Relaxed structures from a DFT study of the etch step (*N)2(*NH)SiCl + HCl(g) + H2O(g) → (*N)2SiCl2···*NH2 + H2O(g) (HCl adding across the Si-N back bond (to *NH), with H2O as the proton's relay) on β-Si3N4(0001) with 6.0 Cl and 6.0 NH per nm²

They can include metastable forms, forms that only their symmetry keeps from distorting, and reference structures, such as a clean host or a free molecule. Many lattices were held, and may come from another functional. Learned potentials proposed many of the starting structures, and made any amorphous part.

A slab (10 Cl, 30 H, 60 N, 1 O and 45 Si atoms), relaxed in r2SCAN+rVV10 with the first 60 atoms held:
146
Lattice="13.1581 0 0 -6.5791 11.3953 0 0 0 27.5" pbc="T T F"
H 10.907 0.976 6
H 6.859 1.361 6
H 1.971 1.461 6
H 4.328 4.775 6
H 0.28 5.159 6
H 8.55 5.26 6
H -2.251 8.573 6
H 6.859 8.958 6
H 1.971 9.058 6
H 4.546 1.866 6.36
H -0.657 2.727 6.36
H 9.269 3.005 6.359
H -2.033 5.664 6.36
H 5.922 6.525 6.36
H 2.689 6.803 6.359
H 4.546 9.463 6.36
H -0.657 10.323 6.36
H -3.89 10.602 6.359
N 8.772 0 7.197
Si 10.487 0.212 7.197
Si 7.731 1.379 7.197
Si 1.52 2.207 7.197
N -0.203 2.392 7.197
N 4.609 2.426 7.197
N 8.752 2.779 7.197
N 2.193 3.798 7.197
Si 3.908 4.011 7.197
Si 1.152 5.177 7.197
Si 8.099 6.006 7.197
N -1.97 6.225 7.197
N 6.376 6.191 7.197
N 2.173 6.577 7.197
N -4.386 7.597 7.197
Si -2.672 7.809 7.197
Si 7.731 8.975 7.197
Si 1.52 9.804 7.197
N -0.203 9.989 7.197
N 4.609 10.023 7.197
N -4.406 10.375 7.197
N 4.386 0 8.649
N 10.985 1.02 8.649
N 1.97 1.372 8.649
N 6.783 1.406 8.649
Si 5.059 1.591 8.649
Si -1.152 2.42 8.649
Si 9.251 3.586 8.649
N -2.193 3.799 8.649
N 4.406 4.818 8.649
N 0.203 5.205 8.649
N 8.549 5.171 8.649
Si -1.52 5.389 8.649
Si 5.427 6.218 8.649
Si 2.672 7.384 8.649
N 4.386 7.597 8.649
N -2.173 8.617 8.649
N 1.97 8.969 8.649
N 6.782 9.003 8.649
Si 5.059 9.188 8.649
Si -1.152 10.017 8.649
Si -3.908 11.183 8.649
N 8.772 -0.001 10.105
Si 10.488 0.205 10.095
Si 7.736 1.383 10.097
Si 1.513 2.21 10.096
N -0.214 2.387 10.097
N 4.617 2.419 10.097
N 8.756 2.788 10.097
N 2.193 3.799 10.105
Si 3.909 4.005 10.098
Si 1.157 5.183 10.098
Si 8.092 6.008 10.098
N -1.961 6.217 10.097
N 6.365 6.188 10.097
N 2.175 6.589 10.097
N -4.386 7.597 10.103
Si -2.669 7.802 10.098
Si 7.736 8.98 10.097
Si 1.512 9.805 10.098
N -0.215 9.985 10.097
N 4.617 10.016 10.097
N -4.404 10.387 10.096
N 10.968 1.026 11.547
N 1.983 1.382 11.547
N 6.785 1.387 11.548
N 4.388 4.826 11.549
N 8.563 5.182 11.549
N -2.19 8.622 11.55
N 6.786 8.989 11.548
N 4.386 0 11.645
Si 5.069 1.587 11.556
Si -1.16 2.413 11.555
Si 9.249 3.597 11.556
N -2.192 3.798 11.648
N 0.207 5.187 11.551
Si -1.509 5.387 11.558
Si 5.42 6.212 11.557
Si 2.67 7.395 11.557
N 4.386 7.598 11.646
N 1.982 8.98 11.55
Si 5.071 9.185 11.556
Si -1.161 10.009 11.557
Si -3.909 11.192 11.555
N -0.141 2.387 12.922
N 4.578 2.48 12.92
N 8.721 2.723 12.918
N 6.437 6.192 12.921
N -1.998 6.28 12.923
N 2.143 6.524 12.923
N -0.144 9.987 12.923
N 4.58 10.078 12.922
N -4.437 10.323 12.92
Si 10.46 0.217 12.982
Si 7.733 1.356 12.991
Si 1.538 2.225 12.983
Si 3.889 4.02 12.992
Si 1.157 5.155 12.993
Si 8.117 6.021 12.992
Si -2.695 7.817 12.994
Si 7.734 8.953 12.991
Si 1.534 9.817 12.993
N 2.194 3.798 13.06
N -4.387 7.597 13.055
N 2.191 11.394 13.061
H 4.601 1.959 13.789
H -0.589 2.706 13.773
H 9.155 3.009 13.789
H -2 5.752 13.787
H 5.982 6.458 13.786
H 2.601 6.789 13.787
H 4.57 9.544 13.783
H -0.605 10.237 13.79
H -3.95 10.56 13.776
Cl 10.958 1.115 14.787
Cl 2.059 1.349 14.793
Cl 6.724 1.356 14.791
Cl 4.391 4.898 14.79
Cl 0.145 5.137 14.793
Cl 8.631 5.144 14.787
Cl -2.206 8.697 14.796
Cl 2.047 8.947 14.793
Cl 6.727 8.952 14.79
H 0.301 0.295 16.369
O 0.021 0.243 17.292
H 12.237 0.44 17.27
H 6.789 10.047 17.902
Cl 6.872 8.817 18.37

A slab (10 Cl, 30 H, 60 N, 1 O and 45 Si atoms), relaxed in r2SCAN+rVV10 with the first 60 atoms held:
146
Lattice="13.1581 0 0 -6.5791 11.3953 0 0 0 27.5" pbc="T T F"
H 10.907 0.976 6
H 6.859 1.361 6
H 1.971 1.461 6
H 4.328 4.775 6
H 0.28 5.159 6
H 8.55 5.26 6
H -2.251 8.573 6
H 6.859 8.958 6
H 1.971 9.058 6
H 4.546 1.866 6.36
H -0.657 2.727 6.36
H 9.269 3.005 6.359
H -2.033 5.664 6.36
H 5.922 6.525 6.36
H 2.689 6.803 6.359
H 4.546 9.463 6.36
H -0.657 10.323 6.36
H -3.89 10.602 6.359
N 8.772 0 7.197
Si 10.487 0.212 7.197
Si 7.731 1.379 7.197
Si 1.52 2.207 7.197
N -0.203 2.392 7.197
N 4.609 2.426 7.197
N 8.752 2.779 7.197
N 2.193 3.798 7.197
Si 3.908 4.011 7.197
Si 1.152 5.177 7.197
Si 8.099 6.006 7.197
N -1.97 6.225 7.197
N 6.376 6.191 7.197
N 2.173 6.577 7.197
N -4.386 7.597 7.197
Si -2.672 7.809 7.197
Si 7.731 8.975 7.197
Si 1.52 9.804 7.197
N -0.203 9.989 7.197
N 4.609 10.023 7.197
N -4.406 10.375 7.197
N 4.386 0 8.649
N 10.985 1.02 8.649
N 1.97 1.372 8.649
N 6.783 1.406 8.649
Si 5.059 1.591 8.649
Si -1.152 2.42 8.649
Si 9.251 3.586 8.649
N -2.193 3.799 8.649
N 4.406 4.818 8.649
N 0.203 5.205 8.649
N 8.549 5.171 8.649
Si -1.52 5.389 8.649
Si 5.427 6.218 8.649
Si 2.672 7.384 8.649
N 4.386 7.597 8.649
N -2.173 8.617 8.649
N 1.97 8.969 8.649
N 6.782 9.003 8.649
Si 5.059 9.188 8.649
Si -1.152 10.017 8.649
Si -3.908 11.183 8.649
Si 10.502 0.197 10.099
Si 7.744 1.367 10.088
Si 1.519 2.188 10.142
N -0.216 2.397 10.098
N 4.618 2.425 10.083
N 8.752 2.781 10.088
N 2.189 3.783 10.116
Si 3.902 4.006 10.098
Si 1.158 5.167 10.098
Si 8.081 6.012 10.096
N -1.953 6.231 10.089
N 6.355 6.182 10.103
N 2.169 6.58 10.091
N 8.768 7.598 10.106
Si -2.673 7.811 10.097
Si 7.739 8.988 10.1
Si 1.513 9.798 10.1
N -0.212 9.986 10.095
N 4.633 10.014 10.105
N -4.395 10.385 10.096
N 2.21 11.385 10.104
N 6.798 1.356 11.526
Si 5.091 1.604 11.536
Si -1.221 2.455 11.49
Si 9.213 3.603 11.542
N 4.33 4.841 11.55
N 8.54 5.183 11.546
Si -1.51 5.404 11.54
Si 2.678 7.381 11.549
N -2.183 8.62 11.548
N 1.97 8.958 11.549
N 4.392 0.018 11.633
N 11 1.021 11.567
N 1.923 1.347 11.612
N 10.927 3.83 11.594
N 0.206 5.15 11.56
Si 5.4 6.196 11.564
N 4.39 7.601 11.643
N 6.802 9.009 11.565
Si 5.081 9.184 11.57
Si -1.163 10.019 11.553
Si -3.901 11.191 11.563
N 4.717 2.558 12.872
N 8.716 2.712 12.9
N 6.423 6.183 12.926
N -1.995 6.271 12.914
N 2.179 6.473 12.903
N -0.156 9.982 12.924
N 4.574 10.073 12.932
N -4.33 10.254 12.928
Si 10.439 0.205 12.996
Si 7.725 1.343 12.98
N -0.283 2.619 12.986
Si 3.836 3.983 12.988
Si 1.199 5.109 12.989
Si 8.099 6.006 12.997
Si -2.687 7.808 12.989
Si 7.766 8.932 12.995
Si 1.521 9.8 12.988
N 2.177 11.375 13.033
N 2.133 3.678 13.118
N 8.78 7.568 13.063
Si 1.511 1.997 13.218
H -0.478 3.541 13.373
H -0.753 2.008 13.669
H 4.66 2.009 13.726
H -3.708 10.399 13.72
H 9.128 3.009 13.776
H -2.008 5.745 13.779
H 5.948 6.369 13.801
H 2.644 6.733 13.767
H 4.562 9.54 13.794
H -0.605 10.28 13.783
O 0.591 0.766 13.965
H 1.123 0.002 14.209
Cl 10.834 1.125 14.806
Cl 6.744 1.336 14.786
Cl 4.329 4.918 14.774
Cl 8.617 5.119 14.787
Cl 0.158 5.208 14.79
Cl -2.177 8.658 14.8
Cl 2.039 8.913 14.775
Cl 6.749 8.96 14.791
Cl 2.972 1.448 14.884
H 0.36 0.869 15.999
Cl 0.172 0.713 17.269

A slab (10 Cl, 30 H, 60 N, 1 O and 45 Si atoms), relaxed in r2SCAN+rVV10 with the first 60 atoms held:
146
Lattice="13.1581 0 0 -6.5791 11.3953 0 0 0 27.5" pbc="T T F"
H 10.907 0.976 6
H 6.859 1.361 6
H 1.971 1.461 6
H 4.328 4.775 6
H 0.28 5.159 6
H 8.55 5.26 6
H -2.251 8.573 6
H 6.859 8.958 6
H 1.971 9.058 6
H 4.546 1.866 6.36
H -0.657 2.727 6.36
H 9.269 3.005 6.359
H -2.033 5.664 6.36
H 5.922 6.525 6.36
H 2.689 6.803 6.359
H 4.546 9.463 6.36
H -0.657 10.323 6.36
H -3.89 10.602 6.359
N 8.772 0 7.197
Si 10.487 0.212 7.197
Si 7.731 1.379 7.197
Si 1.52 2.207 7.197
N -0.203 2.392 7.197
N 4.609 2.426 7.197
N 8.752 2.779 7.197
N 2.193 3.798 7.197
Si 3.908 4.011 7.197
Si 1.152 5.177 7.197
Si 8.099 6.006 7.197
N -1.97 6.225 7.197
N 6.376 6.191 7.197
N 2.173 6.577 7.197
N -4.386 7.597 7.197
Si -2.672 7.809 7.197
Si 7.731 8.975 7.197
Si 1.52 9.804 7.197
N -0.203 9.989 7.197
N 4.609 10.023 7.197
N -4.406 10.375 7.197
N 4.386 0 8.649
N 10.985 1.02 8.649
N 1.97 1.372 8.649
N 6.783 1.406 8.649
Si 5.059 1.591 8.649
Si -1.152 2.42 8.649
Si 9.251 3.586 8.649
N -2.193 3.799 8.649
N 4.406 4.818 8.649
N 0.203 5.205 8.649
N 8.549 5.171 8.649
Si -1.52 5.389 8.649
Si 5.427 6.218 8.649
Si 2.672 7.384 8.649
N 4.386 7.597 8.649
N -2.173 8.617 8.649
N 1.97 8.969 8.649
N 6.782 9.003 8.649
Si 5.059 9.188 8.649
Si -1.152 10.017 8.649
Si -3.908 11.183 8.649
Si 10.501 0.196 10.098
Si 7.745 1.367 10.088
Si 1.519 2.188 10.144
N -0.215 2.397 10.095
N 4.619 2.427 10.082
N 8.753 2.782 10.088
N 2.189 3.782 10.121
Si 3.902 4.007 10.098
Si 1.157 5.167 10.099
Si 8.082 6.012 10.096
N -1.949 6.232 10.09
N 6.355 6.183 10.103
N 2.168 6.58 10.091
N 8.769 7.598 10.105
Si -2.672 7.811 10.097
Si 7.739 8.988 10.1
Si 1.512 9.797 10.101
N -0.212 9.986 10.095
N 4.632 10.014 10.103
N -4.396 10.387 10.097
N 2.21 11.384 10.102
N 6.801 1.355 11.526
Si 5.096 1.608 11.533
Si -1.222 2.456 11.484
Si 9.214 3.605 11.543
N 4.325 4.848 11.548
N 8.54 5.185 11.547
Si -1.509 5.406 11.543
N -2.186 8.625 11.547
N 4.393 0.024 11.631
N 11 1.02 11.564
N 1.919 1.345 11.618
N 10.928 3.831 11.595
N 0.208 5.143 11.564
Si 5.4 6.2 11.562
Si 2.675 7.378 11.55
N 4.388 7.603 11.642
N 1.967 8.956 11.551
N 6.8 9.009 11.564
Si 5.08 9.184 11.567
Si -1.165 10.023 11.553
Si -3.899 11.191 11.565
N 4.744 2.577 12.864
N 8.721 2.711 12.9
N 6.422 6.185 12.924
N -2 6.278 12.911
N 2.18 6.466 12.904
N -0.159 9.984 12.925
N 4.576 10.075 12.929
N -4.34 10.265 12.928
Si 10.437 0.204 12.993
Si 7.728 1.344 12.98
N -0.271 2.596 12.966
Si 3.85 3.991 12.992
Si 1.198 5.103 12.996
Si 8.098 6.013 12.996
Si -2.692 7.817 12.989
Si 7.762 8.946 12.997
Si 1.517 9.8 12.988
N 2.177 11.373 13.03
N 2.146 3.674 13.143
N 8.774 7.577 13.064
Si 1.537 2.003 13.222
H -0.473 3.504 13.385
H -0.729 1.966 13.64
H 4.702 2.03 13.722
H -3.754 10.453 13.738
H 9.13 3.011 13.777
H -2.007 5.754 13.779
H 5.947 6.372 13.8
H 2.642 6.729 13.768
H 4.555 9.538 13.788
H -0.608 10.285 13.782
O 0.646 0.848 14.097
H 1.183 0.16 14.501
Cl 10.846 1.114 14.802
Cl 6.757 1.338 14.789
Cl 4.337 4.924 14.779
Cl 8.616 5.123 14.786
Cl 0.146 5.199 14.783
Cl -2.18 8.662 14.8
Cl 2.041 8.912 14.773
Cl 6.745 8.969 14.797
Cl 3.102 1.371 14.863
H 0.394 1.606 15.981
Cl 0.117 2.163 17.115

A slab (10 Cl, 30 H, 60 N, 1 O and 45 Si atoms), relaxed in r2SCAN+rVV10 with the first 60 atoms held:
146
Lattice="13.1581 0 0 -6.5791 11.3953 0 0 0 27.5" pbc="T T F"
H 10.907 0.976 6
H 6.859 1.361 6
H 1.971 1.461 6
H 4.328 4.775 6
H 0.28 5.159 6
H 8.55 5.26 6
H -2.251 8.573 6
H 6.859 8.958 6
H 1.971 9.058 6
H 4.546 1.866 6.36
H -0.657 2.727 6.36
H 9.269 3.005 6.359
H -2.033 5.664 6.36
H 5.922 6.525 6.36
H 2.689 6.803 6.359
H 4.546 9.463 6.36
H -0.657 10.323 6.36
H -3.89 10.602 6.359
N 8.772 0 7.197
Si 10.487 0.212 7.197
Si 7.731 1.379 7.197
Si 1.52 2.207 7.197
N -0.203 2.392 7.197
N 4.609 2.426 7.197
N 8.752 2.779 7.197
N 2.193 3.798 7.197
Si 3.908 4.011 7.197
Si 1.152 5.177 7.197
Si 8.099 6.006 7.197
N -1.97 6.225 7.197
N 6.376 6.191 7.197
N 2.173 6.577 7.197
N -4.386 7.597 7.197
Si -2.672 7.809 7.197
Si 7.731 8.975 7.197
Si 1.52 9.804 7.197
N -0.203 9.989 7.197
N 4.609 10.023 7.197
N -4.406 10.375 7.197
N 4.386 0 8.649
N 10.985 1.02 8.649
N 1.97 1.372 8.649
N 6.783 1.406 8.649
Si 5.059 1.591 8.649
Si -1.152 2.42 8.649
Si 9.251 3.586 8.649
N -2.193 3.799 8.649
N 4.406 4.818 8.649
N 0.203 5.205 8.649
N 8.549 5.171 8.649
Si -1.52 5.389 8.649
Si 5.427 6.218 8.649
Si 2.672 7.384 8.649
N 4.386 7.597 8.649
N -2.173 8.617 8.649
N 1.97 8.969 8.649
N 6.782 9.003 8.649
Si 5.059 9.188 8.649
Si -1.152 10.017 8.649
Si -3.908 11.183 8.649
Si 10.499 0.198 10.098
Si 7.74 1.365 10.088
N -0.217 2.394 10.099
N 4.617 2.424 10.084
N 8.755 2.773 10.084
N 2.189 3.774 10.125
Si 3.9 4.005 10.097
Si 1.162 5.16 10.1
Si 8.084 6.009 10.094
N -1.949 6.23 10.09
N 6.361 6.183 10.097
N 2.17 6.577 10.085
N -4.387 7.598 10.107
Si -2.671 7.808 10.096
Si 7.743 8.991 10.092
Si 1.509 9.797 10.099
N -0.217 9.985 10.098
N 4.631 10.018 10.099
N -4.401 10.397 10.102
N 2.208 11.384 10.103
Si 1.517 2.175 10.181
N 6.794 1.351 11.528
Si 5.085 1.612 11.542
Si -1.211 2.442 11.494
Si 9.225 3.591 11.535
N 4.335 4.851 11.538
N 8.541 5.165 11.537
Si -1.499 5.391 11.534
Si 2.688 7.384 11.532
N 1.966 8.955 11.545
N 6.791 8.989 11.546
N 4.377 0.022 11.638
N 11.004 1.009 11.573
N 10.937 3.818 11.585
N 0.218 5.157 11.568
Si 5.404 6.199 11.55
N 4.397 7.603 11.619
N -2.194 8.622 11.553
Si 5.074 9.18 11.553
Si -1.174 10.026 11.554
Si -3.92 11.223 11.568
N 1.877 1.358 11.689
N 4.75 2.599 12.867
N 8.735 2.697 12.894
N -2.014 6.243 12.901
N 6.43 6.192 12.912
N 2.232 6.479 12.884
N -0.167 9.982 12.924
N 4.568 10.055 12.924
N -4.399 10.224 12.916
Si 10.431 0.185 12.99
Si 7.727 1.339 12.976
N -0.296 2.611 13.007
Si 3.844 4.009 12.985
Si 1.213 5.148 13.006
Si 8.102 5.971 12.991
Si -2.677 7.784 12.983
Si 7.742 8.845 12.966
Si 1.509 9.792 12.983
N 2.171 11.364 13.029
N 8.792 7.531 13.058
N 2.152 3.716 13.152
Si 1.485 2.077 13.426
H -0.469 3.546 13.377
H -5.421 11.117 13.515
H -0.819 2.064 13.705
H 4.716 2.054 13.725
H -3.735 10.318 13.686
O 0.533 0.495 13.805
H 9.147 2.994 13.771
H -1.997 5.726 13.771
H 5.945 6.317 13.794
H 2.674 6.759 13.752
H 4.508 9.498 13.768
H -0.612 10.291 13.781
Cl 3.119 1.077 14.637
Cl 0.166 5.471 14.747
H 0.443 0.509 14.781
Cl 10.843 1.065 14.819
Cl 6.763 1.343 14.791
Cl 4.366 4.923 14.781
Cl 8.593 5.091 14.788
Cl -2.188 8.649 14.789
Cl 2.03 8.909 14.773
Cl 6.729 8.884 14.769
Cl 0.729 2.522 15.638

A slab (10 Cl, 30 H, 60 N, 1 O and 45 Si atoms), relaxed in r2SCAN+rVV10 with the first 60 atoms held:
146
Lattice="13.1581 0 0 -6.5791 11.3953 0 0 0 27.5" pbc="T T F"
H 10.907 0.976 6
H 6.859 1.361 6
H 1.971 1.461 6
H 4.328 4.775 6
H 0.28 5.159 6
H 8.55 5.26 6
H -2.251 8.573 6
H 6.859 8.958 6
H 1.971 9.058 6
H 4.546 1.866 6.36
H -0.657 2.727 6.36
H 9.269 3.005 6.359
H -2.033 5.664 6.36
H 5.922 6.525 6.36
H 2.689 6.803 6.359
H 4.546 9.463 6.36
H -0.657 10.323 6.36
H -3.89 10.602 6.359
N 8.772 0 7.197
Si 10.487 0.212 7.197
Si 7.731 1.379 7.197
Si 1.52 2.207 7.197
N -0.203 2.392 7.197
N 4.609 2.426 7.197
N 8.752 2.779 7.197
N 2.193 3.798 7.197
Si 3.908 4.011 7.197
Si 1.152 5.177 7.197
Si 8.099 6.006 7.197
N -1.97 6.225 7.197
N 6.376 6.191 7.197
N 2.173 6.577 7.197
N -4.386 7.597 7.197
Si -2.672 7.809 7.197
Si 7.731 8.975 7.197
Si 1.52 9.804 7.197
N -0.203 9.989 7.197
N 4.609 10.023 7.197
N -4.406 10.375 7.197
N 4.386 0 8.649
N 10.985 1.02 8.649
N 1.97 1.372 8.649
N 6.783 1.406 8.649
Si 5.059 1.591 8.649
Si -1.152 2.42 8.649
Si 9.251 3.586 8.649
N -2.193 3.799 8.649
N 4.406 4.818 8.649
N 0.203 5.205 8.649
N 8.549 5.171 8.649
Si -1.52 5.389 8.649
Si 5.427 6.218 8.649
Si 2.672 7.384 8.649
N 4.386 7.597 8.649
N -2.173 8.617 8.649
N 1.97 8.969 8.649
N 6.782 9.003 8.649
Si 5.059 9.188 8.649
Si -1.152 10.017 8.649
Si -3.908 11.183 8.649
N 8.772 -0.001 10.104
Si 10.488 0.205 10.097
Si 7.736 1.383 10.098
Si 1.512 2.21 10.097
N -0.215 2.388 10.098
N 4.617 2.419 10.097
N 8.755 2.789 10.097
N 2.192 3.799 10.104
Si 3.908 4.004 10.097
Si 1.156 5.183 10.098
Si 8.092 6.008 10.098
N -1.961 6.217 10.097
N 6.365 6.187 10.097
N 2.176 6.588 10.096
N -4.386 7.597 10.104
Si -2.669 7.802 10.098
Si 7.737 8.981 10.095
Si 1.512 9.806 10.098
N -0.215 9.985 10.097
N 4.617 10.015 10.095
N -4.403 10.387 10.096
N 10.971 1.023 11.55
N 1.98 1.383 11.549
N 6.785 1.387 11.549
N 4.388 4.825 11.548
N 0.207 5.188 11.549
N 8.563 5.182 11.549
N -2.192 8.623 11.55
N 1.982 8.98 11.549
N 6.785 8.988 11.546
N 4.385 0 11.646
Si 5.069 1.588 11.556
Si -1.159 2.412 11.56
Si 9.25 3.596 11.557
N -2.192 3.797 11.645
Si -1.509 5.385 11.557
Si 5.418 6.211 11.555
Si 2.67 7.395 11.555
N 4.386 7.598 11.643
Si 5.068 9.183 11.553
Si -1.161 10.01 11.557
Si -3.91 11.195 11.555
N -0.144 2.389 12.927
N 4.578 2.481 12.919
N 8.723 2.723 12.92
N 6.437 6.193 12.918
N -2.002 6.277 12.921
N 2.147 6.523 12.919
N -0.145 9.985 12.922
N 4.58 10.073 12.92
N -4.44 10.324 12.92
Si 10.462 0.216 12.988
Si 7.735 1.355 12.991
Si 1.535 2.225 12.99
Si 3.883 4.019 12.991
Si 1.155 5.158 12.995
Si 8.115 6.019 12.991
Si -2.693 7.814 12.991
Si 7.738 8.952 12.981
Si 1.534 9.818 12.991
N 2.191 3.799 13.059
N 8.771 7.596 13.06
N 2.191 11.393 13.057
H 4.591 1.958 13.787
H -0.591 2.684 13.789
H 9.167 3 13.788
H -1.986 5.753 13.789
H 5.972 6.421 13.789
H 2.596 6.794 13.786
H 4.527 9.525 13.771
H -0.602 10.25 13.787
H -3.959 10.572 13.777
Cl 10.963 1.096 14.79
Cl 2.056 1.346 14.791
Cl 6.723 1.352 14.79
Cl 4.389 4.897 14.79
Cl 8.617 5.146 14.79
Cl 0.146 5.157 14.786
Cl -2.199 8.696 14.794
Cl 2.051 8.948 14.792
Cl 6.723 8.944 14.792
H 6.231 11.157 16.266
O 6.397 11.306 17.206
H -5.848 11.031 17.341
H -0.348 1.58 17.416
Cl -0.499 2.892 17.493

A slab (10 Cl, 30 H, 60 N, 1 O and 45 Si atoms), relaxed in r2SCAN+rVV10 with the first 60 atoms held:
146
Lattice="13.1581 0 0 -6.5791 11.3953 0 0 0 27.5" pbc="T T F"
H 10.907 0.976 6
H 6.859 1.361 6
H 1.971 1.461 6
H 4.328 4.775 6
H 0.28 5.159 6
H 8.55 5.26 6
H -2.251 8.573 6
H 6.859 8.958 6
H 1.971 9.058 6
H 4.546 1.866 6.36
H -0.657 2.727 6.36
H 9.269 3.005 6.359
H -2.033 5.664 6.36
H 5.922 6.525 6.36
H 2.689 6.803 6.359
H 4.546 9.463 6.36
H -0.657 10.323 6.36
H -3.89 10.602 6.359
N 8.772 0 7.197
Si 10.487 0.212 7.197
Si 7.731 1.379 7.197
Si 1.52 2.207 7.197
N -0.203 2.392 7.197
N 4.609 2.426 7.197
N 8.752 2.779 7.197
N 2.193 3.798 7.197
Si 3.908 4.011 7.197
Si 1.152 5.177 7.197
Si 8.099 6.006 7.197
N -1.97 6.225 7.197
N 6.376 6.191 7.197
N 2.173 6.577 7.197
N -4.386 7.597 7.197
Si -2.672 7.809 7.197
Si 7.731 8.975 7.197
Si 1.52 9.804 7.197
N -0.203 9.989 7.197
N 4.609 10.023 7.197
N -4.406 10.375 7.197
N 4.386 0 8.649
N 10.985 1.02 8.649
N 1.97 1.372 8.649
N 6.783 1.406 8.649
Si 5.059 1.591 8.649
Si -1.152 2.42 8.649
Si 9.251 3.586 8.649
N -2.193 3.799 8.649
N 4.406 4.818 8.649
N 0.203 5.205 8.649
N 8.549 5.171 8.649
Si -1.52 5.389 8.649
Si 5.427 6.218 8.649
Si 2.672 7.384 8.649
N 4.386 7.597 8.649
N -2.173 8.617 8.649
N 1.97 8.969 8.649
N 6.782 9.003 8.649
Si 5.059 9.188 8.649
Si -1.152 10.017 8.649
Si -3.908 11.183 8.649
N 8.772 -0.001 10.104
Si 10.488 0.205 10.097
Si 7.736 1.383 10.097
Si 1.512 2.208 10.098
N -0.214 2.387 10.096
N 4.618 2.418 10.097
N 8.755 2.789 10.095
N 2.193 3.798 10.105
Si 3.909 4.002 10.095
Si 1.157 5.182 10.097
Si 8.092 6.009 10.097
N -1.961 6.217 10.096
N 6.365 6.187 10.096
N 2.177 6.588 10.098
N -4.386 7.597 10.104
Si -2.669 7.803 10.099
Si 7.737 8.981 10.098
Si 1.511 9.806 10.098
N -0.215 9.985 10.099
N 4.619 10.015 10.097
N -4.404 10.388 10.098
N 10.968 1.025 11.548
N 6.787 1.392 11.549
N 4.391 4.822 11.548
N 0.206 5.186 11.548
N 8.559 5.18 11.548
N 4.386 0.001 11.646
N 1.982 1.384 11.551
Si 5.071 1.586 11.556
Si -1.162 2.412 11.554
Si 9.249 3.597 11.553
N 10.964 3.797 11.639
Si -1.511 5.383 11.553
Si 5.42 6.213 11.555
Si 2.67 7.397 11.557
N 4.387 7.597 11.646
N -2.189 8.62 11.551
N 1.982 8.981 11.552
N 6.788 8.987 11.551
Si 5.072 9.185 11.557
Si -1.161 10.009 11.56
Si -3.91 11.194 11.56
N -0.147 2.395 12.919
N 4.58 2.478 12.925
N 8.724 2.727 12.918
N 6.436 6.187 12.921
N -2.005 6.27 12.917
N 2.144 6.523 12.92
N -0.144 9.994 12.925
N 4.581 10.078 12.921
N -4.434 10.325 12.927
Si 10.465 0.22 12.99
Si 7.739 1.358 12.989
Si 1.53 2.22 12.994
Si 3.878 4.011 12.977
Si 1.154 5.156 12.99
Si 8.116 6.022 12.989
Si -2.691 7.811 12.995
Si 7.739 8.955 12.993
Si 1.534 9.822 12.994
N 8.773 0.001 13.057
N 2.19 3.798 13.059
N -4.386 7.596 13.058
H 4.529 1.926 13.774
H -0.606 2.65 13.785
H 9.188 2.987 13.781
H -1.988 5.747 13.785
H 5.992 6.509 13.773
H 2.564 6.819 13.793
H 4.586 9.552 13.786
H -0.604 10.246 13.794
H -3.969 10.581 13.791
Cl 10.966 1.101 14.79
Cl 2.046 1.355 14.789
Cl 6.726 1.352 14.787
Cl 4.382 4.915 14.788
Cl 8.623 5.144 14.793
Cl 0.15 5.154 14.795
Cl -2.184 8.676 14.789
Cl 6.72 8.94 14.79
Cl 2.049 8.951 14.795
H 4.661 3.297 16.555
Cl -2.245 11.266 17.113
H 4.575 1.168 17.225
O 4.953 2.802 17.334
H 5.912 2.893 17.334
